Simulation summary

At the r2SCAN meta-GGA level, Na2SiMoN4 (space group #82) (+3% biaxial strain in the (001) plane) shows a computed band gap of 2.65 eV.
At the LDA+U level, GdSc2ZnN (space group #123) (at 10 GPa) shows a computed band gap of 0.00 eV.